{"compound": "InN in the P63mc structure containing 4.5×10²⁰ selenium impurities per cubic centimeter on 1.39% of the nitrogen lattice positions", "system": "periodic neutral impurities, r2SCAN lattice of the undoped host, spin-orbit coupling neglected", "method": "TASK on r2SCAN geometries", "remark": "the same calculation in HSE06 missed its lab check", "theoretical change in the band gap on doping (between the host-like band edges) [eV]": 0.002}
{"compound": "diamond (C)", "system": "substitutional Ni, charge 0, spin 1, about C3v symmetry, nucleus: Ni with 4 C at 1.76 to 1.77 Å, part of the defect and with the most spin", "method": "HSE06 hybrid DFT", "net spin on the atom (in its Voronoi cell) [electrons]": 0.819, "net s spin on the atom (in its PAW sphere) [electrons]": 0.001, "net p spin on the atom (in its PAW sphere) [electrons]": 0.168, "net d spin on the atom (in its PAW sphere) [electrons]": 0.590}
{"compound": "a-InGaZnO (In:Ga:Zn = 1:3:2)", "system": "O atom (bonded to 1 In and 2 Zn; 2.51 Å from the defect) at an O vacancy holding one H (charge -1; as H on metal; the missing O was bonded to 2 In, 1 Ga and 1 Zn; nearest metals Ga at 2.1 Å, In at 2.2 Å, Zn at 2.2 Å, In at 2.4 Å and Zn at 3.2 Å)", "method": "r2SCAN meta-GGA", "remark": "such values missed their lab check; a learned potential made the glass; it may ionize in a larger cell; metals trap two of the electrons, and in HSE06 such forms are almost never as stable as charge +1", "quadrupole coupling C_Q of ¹⁷O [MHz]": 4.17, "field-gradient asymmetry η": 0.68}
{"compound": "W diffusion along the Mo Σ13(510)[001] symmetric tilt GB (bcc)", "method": "DFT (PBEsol)", "remark": "the same calculation in r2SCAN missed its lab check", "migration barrier of the pair of substitutional W and a vacancy on Mo sites (along [001]) [eV]": 1.35, "migration barrier of the pair of substitutional W and a vacancy on Mo sites (along [1-50]) [eV]": 2.96, "migration barrier of the W interstitial or interstitialcy (along [001]) [eV]": 1.41}
{"compound": "monoclinic HfO2", "space_group": "P2_1/c", "system": "Fe interstitial, spin state with total moment 3 μB for defect charge +1 and 2 μB for defect charge 0", "method": "HSE06 hybrid DFT", "mass-weighted displacement ΔQ between the charge states (+1/0) [amu^½ Å]": 7.84, "largest displacement of an atom between the charge states (+1/0) [Å]": 0.94}
{"compound": "amorphous In-Zn-O with In:Zn = 2:1", "system": "Zn atom (bonded to 4 O; 3.89 Å from the defect) at interstitial H (charge -1; as H on metal; nearest metals In at 1.8 Å, In at 1.8 Å, In at 3.2 Å, In at 3.5 Å and In at 3.6 Å)", "method": "r2SCAN meta-GGA", "remark": "such values missed their lab check; a learned potential made the glass; usually not the lowest form at this charge; includes a lasting rearrangement of the glass", "quadrupole coupling C_Q of ⁶⁷Zn [MHz]": -24.0, "field-gradient asymmetry η": 0.14}
{"compound": "Si(100)-(2×1), with one NH2 and one H on each dimer, and every NH2 on the same side of the row", "system": "Si atom (in H2ISi; bonded to 2 H and I, and to N of the surface) of reacted SiH2I2 (split into H2ISi (on N) and I (with no bond to the surface)), coverage 0.85 per nm²", "method": "r2SCAN ΔSCF on r2SCAN+rVV10 geometries", "remark": "its lab check passed, but had no case like this; other products may be lower", "core-level Si 2p3/2 binding energy (from the vacuum level of the adsorbate-free surface, calibrated to one measured line) [eV]": 106.35, "core-level Si 2p3/2 binding-energy shift (relative to the substrate's own line) [eV]": 3.10, "initial-state part of the Si 2p3/2 shift (relative to the substrate's own line) [eV]": 1.79, "final-state (screening) part of the Si 2p3/2 shift (relative to the substrate's own line) [eV]": 1.31}
{"compound": "amorphous form of GaF3", "system": "reaction Ga* + 3 F* + HCOOH(g) → Ga vacancy + GaF2(HCOO)(g) + HF(g) at a top Ga atom (originally bonded to 5 F), surface unit cell of 1.39 nm²", "method": "HSE06-D3(BJ)//r2SCAN+rVV10", "remark": "r2SCAN+rVV10 missed its lab check on which materials etch; one site of one small amorphous model", "overall reaction energy per atom removed [eV]": 2.35}
{"compound": "amorphous In-Ga-Zn oxide (In:Ga:Zn = 10:1:1)", "system": "In atom (bonded to 5 O; 3.82 Å from the defect) at an O vacancy holding one H (charge +1; as H on metal; the missing O was bonded to 2 In and 1 Ga; nearest metals In at 1.8 Å, In at 2.2 Å, Ga at 2.8 Å, In at 3.2 Å and In at 3.6 Å)", "method": "HSE06 on r2SCAN geometries", "remark": "such values missed their lab check, which had only other elements; a learned potential made the glass", "quadrupole coupling C_Q of ¹¹⁵In [MHz]": -208}
{"compound": "amorphous Ga-Zn-O with Ga:Zn = 1:1", "system": "Ga atom (with a share of the trapped electrons; neighbours O at 1.86, 1.90 and 1.94 Å; nearest metal Ga at 2.49 Å; 3.08 Å from the defect) at interstitial H (charge -1; as a hydroxyl; nearest metals Ga at 2.5 Å, Zn at 2.6 Å, Zn at 2.8 Å, Zn at 2.8 Å and Ga at 3.1 Å)", "method": "HSE06 ΔSCF on r2SCAN geometries", "remark": "not checked against measurements; a learned potential made the glass; metals trap two of the electrons; includes a lasting rearrangement of the glass; without the cell's charged background, about 0.2 eV higher per unit of positive charge", "core-level Ga 2p binding-energy shift (relative to its element's mean in the defect-free film) [eV]": -0.42}
{"compound": "Mg3CdTe4", "space_group": "P-43m", "system": "Ta incorporated on the Mg sublattice, alloy with ordered site occupancies", "method": "HSE06 hybrid DFT", "remark": "a charge may not be stable", "highest stable charge [e]": 3, "lowest stable charge [e]": -1}
{"compound": "aqueous Si(SiH3)3–Br + H3O⁺ acid hydrolysis reaction (Si–Br cleavage, cluster model of Si following a halogen etch)", "system": "no added explicit waters, c(etchant) = 1 mol dm⁻³, adduct-free direct pathway", "method": "DLPNO-CCSD(T)/CBS//B3LYP-D4 plus ωB97M-V/SMD solvation", "remark": "this method missed its lab check; with so few waters the barrier may be far off", "Gibbs energy barrier at 25 °C (largest rise from the reactants or any minimum reached first) [kJ/mol]": 213.5, "log10 of the Eyring rate per bond in s⁻¹ (25 °C, 1 mol/L of etchant)": -24.6}
{"compound": "amorphous In-Zn-O with In:Zn = 1:5", "system": "Zn atom (bonded to 4 O; 2.40 Å from the defect) at interstitial H (charge -1; as a hydroxyl; nearest metals Zn at 2.4 Å, Zn at 2.4 Å, Zn at 2.4 Å, Zn at 2.6 Å and Zn at 2.7 Å)", "method": "r2SCAN meta-GGA", "remark": "such values missed their lab check; a learned potential made the glass; metals trap two of the electrons, and in HSE06 such forms are almost never as stable as charge +1; includes a lasting rearrangement of the glass; the sign means little, as η is near 1", "quadrupole coupling C_Q of ⁶⁷Zn [MHz]": 22.7, "field-gradient asymmetry η": 0.99}
{"compound": "SiO2(101) (α-cristobalite, 4.9 single silanols/nm²)", "system": "band of the torsion of OH bonded to Si (one mode per cell) at the reacting site before the step O-HfCl3* + H2Se → O-HfCl2(SeH)* + HCl (earlier: HfCl4 binds at O-H and loses Cl as HCl), 1.6 nm² supercell", "method": "DFT (PBEsol)", "remark": "such values missed their lab check in r2SCAN+rVV10", "harmonic wavenumber [cm-1]": 529}
{"compound": "Ni2Al3", "space_group": "P-3m1", "system": "one Cl atom captured by the Al monovacancy, lowest inequivalent Al site, Cl next to 3 Al and 1 Ni, Ni host atoms moved off lattice positions, vacancy formation included, Cl chemical potential from Cl2 gas, removed Al from the pure element", "method": "PBEsol on rescaled r2SCAN geometries", "remark": "not checked against measurements", "solution energy (without zero-point energy) [eV]": 2.40, "solution energy (with zero-point energy from r2SCAN) [eV]": 2.42}
{"compound": "polar orthorhombic (Pca21) HfO2 with Ti on 6.25% of the cation sites", "system": "clamped to the polar phase's (001) plane at +2% biaxial strain, in its own lowest orientation, one quasi-random Hf30Ti2O64 cell", "method": "r2SCAN+rVV10", "effective coordination number of Ti": 5.5, "mean bond length of Ti [Å]": 1.989, "effective coordination number of Hf": 6.6, "mean bond length of Hf [Å]": 2.134, "effective coordination number of O": 3.3, "mean bond length of O [Å]": 2.123}
{"compound": "amorphous In-Ga oxide (In:Ga = 2:1)", "system": "O atom (bonded to 3 In and 1 Ga; 3.88 Å from the defect) at an O vacancy holding two H (charge +2; as one H on metal and a hydroxyl; the missing O was bonded to 1 In and 2 Ga; nearest metals Ga at 2.0 Å, Ga at 2.1 Å, In at 2.4 Å, In at 3.0 Å and Ga at 3.7 Å)", "method": "LAK on r2SCAN geometries", "remark": "such values missed their lab check; a learned potential made the glass", "quadrupole coupling C_Q of ¹⁷O [MHz]": -2.04}
{"compound": "bare, distorted (100) surface of cubic TaN", "system": "surface Ta atom (bonded to 5 N, and to Si of the adsorbate; 0.5 Å below the adsorbate-free surface's top heavy atom) beside reacted SiI4 (split into I2Si (on Ta) and 2 × I (on Ta)), at a coverage of 0.65/nm²", "method": "r2SCAN ΔSCF on r2SCAN+rVV10 geometries", "remark": "its lab check passed, but had no case like this; the thin slab distorts; the surface is metastable, as it has a lower form; the slab is probably too thin, so it may be 0.4 eV off; its calibration, in a metal, may not carry over; other products may be lower", "core-level Ta 4f7/2 binding energy (from the Fermi level, calibrated to one measured line) [eV]": 23.58}
{"compound": "oxygen atom transfer between Pt(CH2CHCH2)2 and N2O to give PtO(CH2CHCH2)2 and N2 in the gas phase", "method": "r2SCAN-D4//ωB97X-D3(BJ)", "remark": "the same calculation in ωB97M-V missed its lab check on activation energies; a far lower saddle may exist", "activation enthalpy at 298 K (from separated reactants, singlet path) [kJ/mol]": 184.1}
{"compound": "orthorhombic Sb2Se3", "system": "O incorporated on the Se sublattice, 4c site, 3-fold coordinated by antimony, average site–Sb distance 2.76 Å", "method": "HSE06 hybrid DFT", "remark": "a lower state may be missing", "only stable charge [e]": 0.00}
{"compound": "solution-phase Si-Si bond oxidation of Si(SiH3)F2-SiH3 (Si cluster model, oxidizer: H2O2, solvent: water)", "system": "etchant 1 mol/L, concerted oxidation, no added explicit water molecules", "method": "r2SCAN-D4/SMD//B3LYP-D4", "remark": "this method missed its lab check", "Gibbs energy of the reactant complex relative to the separated reactants (25 °C) [kJ/mol]": 23.6, "Gibbs energy of the product complex relative to the separated reactants (25 °C) [kJ/mol]": -525.2}
{"compound": "freestanding (001)-oriented monoclinic Hf0.5Zr0.5O2 (P21/c) thin film with a thickness of 6 cation layers", "system": "Hf and Zr alternating by plane, 2×1 in-plane cell, bare surfaces, substitutional Sm on Hf (2) and O vacancies (1) per 53 Å² cell, dopants in the middle of the film", "method": "r2SCAN on r2SCAN+rVV10 geometries", "remark": "not checked against measurements; includes a rearrangement of a face; its sign can depend on which middle layer the dopants took", "change on doping in the vacuum-level step (face with the higher vacuum level before doping minus face with the lower vacuum level before doping) [eV]": -0.58}
{"compound": "the reaction O2* → 2 O* on Rh(211) precovered with 1.7 acac per nm²", "system": "1.78 nm² cell, acac: acetylacetonate", "method": "harmonic transition-state theory on RPBE//rev-vdW-DF2", "remark": "an adsorbed state may be short-lived", "log10 of the forward rate constant in s⁻¹ (200 °C)": 11.4, "log10 of the forward rate constant in s⁻¹ (300 °C)": 11.7, "log10 of the forward rate constant in s⁻¹ (400 °C)": 11.9}
{"compound": "NH2/NH-terminated β-Si3N4(0001) (6.0 and 6.0 nm⁻², respectively)", "system": "reaction N-GaEt2* + NH3 + NH3 → N-GaEt(NH2)* + C2H6 + NH3 (co-reactant's ligand exchange; following N-H* + GaEt3 → N-GaEt2* + C2H6; the grafted Ga is bonded to one N and one NH2 of the surface), 1.50 nm² surface cell", "method": "HSE06-D3(BJ)//r2SCAN+rVV10", "remark": "not checked against measurements; other bonds change too", "reaction energy (from the separated reactants to the separated products) [eV]": -0.38, "desorption energy of both gaseous products [eV]": 0.46}